Crystal  Symmetry  Functional  Remark  Result
Ge1 Li1 Pt1 Y1  F$\bar{4}$3m, cubic  DFT-r2SCAN  -  calculated direct band gap 0.92 eV; calculated band-gap energy (incl. SOC) 0.76 eV
Cu1 Ga1 Mg14  P$\bar{6}$m2, hexagonal  DFT-r2SCAN  -  E$_{form}$ 0.01 eV/atom
Br4 Li2 Mg1  Cmmm, orthorhombic  DFT-r2SCAN  -  per-atom electron population of the occupied Br(4p) states 5.7; occupied Br 4p band center relative to the valence band maximum -1.31 eV
Ni5 Pd1 Te8  F$\bar{4}$3m, cubic  DFT-r2SCAN  -  average volume per atom 22.3 Å^3/atom
As3 P1 Se2 Y6  C2/m, monoclinic  DFT-r2SCAN  -  N_4d(E$_{F}$) of Y in states/(eV·Y atom) 0.44; N_4s(E$_{F}$) of As in states/(eV·As atom) 0.002; N_4p(E$_{F}$) of As in states/(eV·As atom) 0.071; N_3p(E$_{F}$) of P in states/(eV·P atom) 0.062; N_4p(E$_{F}$) of Se in states/(eV·Se atom) 0.062
Br3 Cr1 In1  P2$_{1}$/c, monoclinic  r²SCAN+U+rVV10 shifted to the HSE06 gap  -  n (λ = 589 nm, E at 41° to c) 2.23; n$_{b}$(589 nm) 2.34; index of refraction at 589 nm along a principal axis tilted 46° from a 2.35
B2 Co2 N3 Zr3  I4/mmm, tetragonal  DFT-r2SCAN  -  avg. Bader vol. (Co) 10.2 Å^3; avg. Bader vol. (Zr) 11.6 Å^3; avg. Bader vol. (B) 6.0 Å^3; avg. Bader vol. (N) 12.9 Å^3
Ca3 In1 Rh8  R3m, rhombohedral  DFT-r2SCAN  -  average volume per atom 17.2 Å^3/atom
Nb6RhAl  Pm-3  DFT-r2SCAN  metallic, and in good metals electrons carry most of the heat  K/μ 2.19; longitudinal sound velocity v$_{L}$ 6.07 km s⁻¹; transverse acoustic velocity 3.23 km s⁻¹; mean sound speed 3.61 km s⁻¹; T$_{Debye}$ 416 K; minimum lattice thermal conductivity κ$_{min}$ 1.0 W/m-K
CsSbF6  R-3  DFT-r2SCAN  -  V$_{zz}$ at the Cs nucleus 4.60 ×10²¹ V/m²; (V$_{xx}$ − V$_{yy}$)/V$_{zz}$ at the Cs site 0.00; absolute value of eQV_zz/h at the cesium nucleus 0.382 MHz; highest Cs NQR frequency 0.082 MHz; V$_{zz}$ at the Sb nucleus -1.33 ×10²¹ V/m²; (V$_{xx}$ − V$_{yy}$)/V$_{zz}$ at the Sb site 0.00
Ag2 Pd5 Sn1  I4/mmm, tetragonal  DFT-r2SCAN  -  real part of the dielectric function at 633 nm -9.6; imaginary part of the dielectric function at 633 nm 20
Al2 Ge1 Hg1 I8  C2/m, monoclinic  r²SCAN+rVV10  -  per-atom electron population of the occupied I(5p) states 5.2; occupied I 5p band center relative to the valence band maximum -2.20 eV